Simulation summary

Task: estimate the DFT-HSE06 result for C on O's site next to Mg on Zr's site in monoclinic ZrO2 (space group P21/c) (charge 0, spin 1, on the O site with 3 Zr at a mean 2.09 Å, about C1 symmetry, nucleus: Zr with 6 O at 2.04 to 2.32 Å and 1 C at 2.52 Å, 2.52 Å from the atom with the most spin) (remark: the isotropic part is numerically unsure by about 3 MHz; the isotropic part lacks core polarization).
Answer: principal ⁹¹Zr hyperfine value (smallest in size) -25.2 MHz, principal ⁹¹Zr hyperfine value (middle in size) -25.5 MHz and principal ⁹¹Zr hyperfine value (largest in size) -40.7 MHz

Q: What does DFT-HSE06 give for a pair made of W at the Hf position and H in an interstitial position in HfZrO4 (space group Pc) (polar orthorhombic phase, Hf and Zr in alternate (001) planes, charge -1, spin 1, about C1 symmetry, nucleus: Zr with 7 O at 2.04 to 2.26 Å, 3.41 Å from the atom with the most spin) (remark: hardly checked against measurements for such a metal; the isotropic part is numerically unsure by about 3 MHz; the isotropic part lacks core polarization)?
A: The principal ⁹¹Zr hyperfine value (smallest in size) is -6.06 MHz, the principal ⁹¹Zr hyperfine value (middle in size) is -6.82 MHz and the principal ⁹¹Zr hyperfine value (largest in size) is -7.75 MHz.

Q: What does DFT-HSE06 give for In on Hf's site next to Zr on Hf's site in monoclinic HfO2 (space group P21/c) (charge 0, spin 1/2, about C1 symmetry, nucleus: Zr with 7 O at 2.02 to 2.27 Å, part of the defect, 3.87 Å from the atom with the most spin) (remark: the isotropic part is numerically unsure by about 3 MHz; the isotropic part lacks core polarization)?
A: The principal ⁹¹Zr hyperfine value (smallest in size) is 0.23 MHz, the principal ⁹¹Zr hyperfine value (middle in size) is 0.44 MHz and the principal ⁹¹Zr hyperfine value (largest in size) is 0.50 MHz.

Q: What does DFT-HSE06 give for Zr on Al's site next to a vacancy of N in wurtzite AlN (space group P63mc) (charge 0, spin 1, about Cs symmetry, nucleus: Zr with 4 N at 2.10 to 2.86 Å, part of the defect and with the most spin) (remark: hardly checked against measurements for such a metal; much of the isotropic part may be the PAW potential's error; the isotropic part is numerically unsure by about 3 MHz; the orbital term is left out, and may be large; the isotropic part lacks core polarization)?
A: The principal ⁹¹Zr hyperfine value (smallest in size) is -6.43 MHz, the principal ⁹¹Zr hyperfine value (middle in size) is 10.8 MHz and the principal ⁹¹Zr hyperfine value (largest in size) is 17.6 MHz.